Cs2CaZn2Se2S2 in C2/m, #12
functional: HSE06
Debye temperature from elastic constants: 212.5 K

CaTlSbCl6 in P312, #149, (11-20) face, 3.5 Å thin film
functional: HSE06
surface energy σ: 0.19 J m-2

Mg3Sc2Au2Zn in P-4m2, #115, neutral Au-on-Sc antisite defect, 32-site supercell, all Δμ = 0 relative to the elemental phases
functional: MS-B86bl
remark: doubtful: it includes the strain energy of another functional's geometry
formation enthalpy: 0.74 eV

Ir4Bi3SbSe4 in R3, #146
functional: HSE06
E_f: -0.49 eV per atom

Tl3Sb2AsTe6 in C2/m, #12
functional: r2SCAN
calculated density: 7.089 g cm⁻³
average nearest-neighbor distance: 3.078 Å
lattice parameter a: 7.626 Å
cell parameter along the b axis: 13.19 Å
c-axis length: 8.299 Å
lattice angle β of the conventional cell: 107.8 deg

Ba3SrMg4 in P4/mmm, neutral H interstitial, 32-atom cell
functional: WC
density of states within about 0.4 eV of the Fermi energy: 0.848 states/eV per atom

CdHgZn6Te8 in Cm, #8, neutral interstitial Zn, 32-atom supercell
functional: AK13
computed largest gap near EF: 0.976 eV
computed gap between the highest occupied and lowest unoccupied levels: 0.976 eV

ZrTiO4 in Pmma
functional: rigid-ion Morse (force field)
mean atomic volume: 11.8 A^3/atom